Calculated properties

* LaSc2Al [P4/mmm]: r²SCAN bare plasma frequency ω_pl 3.18 eV, rms Fermi velocity ⟨v_F²⟩^(1/2) 3.67 ×10⁵ m/s, product of resistivity and mean free path 19.3 ×10⁻¹⁶ Ω m², lowest free-carrier plasma energy 2.80 eV, largest intraband plasma frequency 3.36 eV, resistivity × MFP along the best axis 17.8 ×10⁻¹⁶ Ω m²
* O3 Rh1 Sr1 [I4/mcm, #140]: r²SCAN bare plasma frequency ω_pl 2.13 eV, rms Fermi velocity ⟨v_F²⟩^(1/2) 2.52 ×10⁵ m/s, product of resistivity and mean free path 30.4 ×10⁻¹⁶ Ω m², lowest free-carrier plasma energy 1.80 eV, largest intraband plasma frequency 2.68 eV, resistivity × MFP along the best axis 21.5 ×10⁻¹⁶ Ω m²
* La2YCu2Al7 [R-3m]: r²SCAN bare plasma frequency ω_pl 3.48 eV, rms Fermi velocity ⟨v_F²⟩^(1/2) 4.81 ×10⁵ m/s, product of resistivity and mean free path 22.0 ×10⁻¹⁶ Ω m², lowest free-carrier plasma energy 3.02 eV, largest intraband plasma frequency 3.69 eV, resistivity × MFP along the best axis 19.7 ×10⁻¹⁶ Ω m²
* Ca1 N2 Sn3 Sr6 [Cmmm, #65]: r²SCAN bare plasma frequency ω_pl 1.45 eV, rms Fermi velocity ⟨v_F²⟩^(1/2) 4.80 ×10⁵ m/s, product of resistivity and mean free path 117 ×10⁻¹⁶ Ω m², lowest free-carrier plasma energy 0.54 eV, largest intraband plasma frequency 1.96 eV, resistivity × MFP along the best axis 65.1 ×10⁻¹⁶ Ω m²